Computed values

* co-substituted orthorhombic Hf0.5Zr0.5O2 (space group Pbcn, No. 60) with 3.12% Ga occupancy of the cation sites and 1.56% F occupancy of the anion sites, stress-free, Zr16Hf15GaO63F SQS supercell, one configuration: HSE06 on r2SCAN+rVV10 geometries (remark: not checked against measurements) E − E_Pca2_1 13.5 meV per formula unit
* gas-phase dissociative electron attachment e⁻ + Zr(OEt)2 → Zr(OEt) + OEt⁻: ωB97M-V//ωB97X-D3(BJ) (remark: not checked against measurements; a ground state's spin is unsure; spin-contaminated) thermochemical threshold Eth(0 K) 3.28 eV
* fluorinated (111) surface of cubic bixbyite In2O3, 10.1 F atoms/nm², etch step *InF4 + *O + HF(g) + HF(g) → *InF4-F + *O-H + HF(g) (HF splitting its H-F bond over InF4 and O, with a second HF as the proton's relay), surface area of 1.78 nm² per cell: ωB97M-V//r2SCAN+rVV10 (remark: not checked against measurements; other bonds change too; the surface has many forms, and lower ones may exist) E_coads of both molecules before reaction (negative if bound) -1.96 eV
* Cu(111) (clean surface), O atom (in OH; bonded to H, and to 3 Cu of the surface) of reacted H2O2 (split into 2 × OH (on Cu)), areal coverage of 1.14 per square nanometer: r2SCAN+rVV10 (remark: other products may be lower) O–H bond length 0.96 Å, minimum adsorbate–substrate bond length d(O–Cu) 1.98 Å, largest O(adsorbate)–Cu(surface) bond distance 2.00 Å, height relative to the topmost heavy atom of the surface before adsorption 1.3 Å
* Ni at the coincidence-lattice interface between Cu(111) and Si-terminated 3C-SiC(111), areal solute density 1/0.72 nm⁻², commensurate 13:9 surface cells, θ = 13.9°, ε(SiC) = -1.4%, -1.4%: r2SCAN meta-GGA (remark: not checked against measurements; an idealized interface, with no sites tried inside the SiC) lowest segregation energy, referenced to a substitutional site in bulk Cu (negative values favour segregation) -0.17 eV
* gas-phase dissociative electron attachment e⁻ + CMe → C + CH3⁻: ωB97M-V//ωB97X-D3(BJ) (remark: not checked against measurements) thermochemical threshold Eth(0 K) 3.74 eV
* amorphous La2Si2O7, reaction Si-O + H2O → Si-OH + H-O of one molecule with one Si-O bond, at one 1.64 Å bond picked as typical, with the attacked Si bonded to 4 O, and the leaving O to 1 Si and 2 La at angles of 95° and 118° to the bond: r2SCAN on r2SCAN+rVV10 geometries (remark: barely checked against measurements; a learned potential made the glass; other bonds change too; probably about 0.2 eV too low, to judge by coupled cluster on molecules; the search is unsure in glasses with a metal; the highest of 3 saddles; a higher saddle may lie on the way) barrier height ΔE‡ relative to the infinitely separated molecule and glass 1.41 eV
* monoclinic (P21/c) ZrO2, clamped to the polar phase's (011) plane at +1% biaxial strain, in its own lowest orientation: GGA-PBEsol (remark: not checked against measurements) pseudocubic short-axis length 5.001 Å, intermediate-length cell edge in the pseudocubic setting 5.252 Å, longest edge of the pseudocubic cell 5.309 Å
* TS of the ligand exchange Rh(CH2CHCH2)3(g) + Si2H6(g) → RhH(CH2CHCH2)2(g) + CH2CHCH2SiH2SiH3(g), via the spin-singlet route: ωB97X-D3(BJ) distance between the Si and C atoms of the bond being made 2.07 Å, MBO(Si···C) for the bond being formed 0.73
* amorphous mixed oxide of indium, gallium and zinc in the atomic proportions 5:1:3, In atom (bonded to 5 O at 1.99 to 2.30 Å), quenched sample no. 3, free of defects: HSE06 on r2SCAN geometries (remark: such values missed their lab check, which had only other elements; a learned potential made the glass) ¹¹⁵In quadrupole coupling C_Q (eQV_zz/h) 171 MHz
* gaseous Ni(EtCp)H⁻, doublet, anion of: (ethylcyclopentadienyl)hydridonickel: ωB97X-D3(BJ) shortest centre–ligand Ni–C bond distance 2.128 Å, longest center-to-ligand Ni–C distance 2.562 Å, Ni–H distance (center to ligand) 1.581 Å, EtCp-Ni-H angle 156 degrees
* IGZO in P2/m, nearest-neighbor V_O–Al_Zn pair, with an ordered cation distribution, O site with local environment 2 Ga + 2 Zn, mean neighbour distance 2.03 Å, net spin moment 1 μB when the charge is +2 and 0 μB when it is +1, in a metastable geometry when it is +2: HSE06 + one-dimensional multiphonon theory (remark: one charge is never the lowest (negative U); the pair isn't bound at some charges; depends on where the coupling is taken; such values missed their lab check badly, and real capture can be far faster) σp(T = 300 K) for direct multiphonon capture of a hole at a defect of charge +1 1.3e-18 cm², σp(T = 150 K) for direct multiphonon capture of a hole at a defect of charge +1 1.1e-19 cm², σp(T = 450 K) for direct multiphonon capture of a hole at a defect of charge +1 3.7e-18 cm², hole capture coefficient Cp at room temperature by direct multiphonon capture, initial charge state +1 1e-11 cm³/s, activation energy of the hole capture cross section near 300 K for charge state +1 0.08 eV